According to r2SCAN+U, a V$_{Ti}^{0}$ center in orthorhombic MnO$_{8}$Sr$_{4}$Ti (Cmmm) (Ti-rich) has a change of net moment of 2 μB.

At the r2SCAN+rVV10 with HSE06 band edges level, a Te$_{Cd}$ center in tetragonal Cd$_{3}$HgTe$_{4}$ (I$\bar{4}$2m) (site 2b at 0 0 0.5) shows a unpaired electrons (charge +2) of 0.00, a unpaired electrons (charge +1) of 1, a unpaired electrons (charge 0) of 0.00 and a unpaired electrons (charge -2) of 0.00.

At the r2SCAN+rVV10 level, rhombohedral CaLaRh (R$\bar{3}$m) shows a formation energy of -0.4 eV/atom.

According to r2SCAN+rVV10, monoclinic Br$_{4}$PbSn (C2/m) has a layer ionisation energy of 6.65 eV, a layer electron affinity of 4.09 eV, a layer thickness between outermost nuclei of 3.39 Å, a layer strain when freed of -0.3 %, a layer spacing in the crystal of 6.31 Å and a shortest contact between layers of 3.85 Å.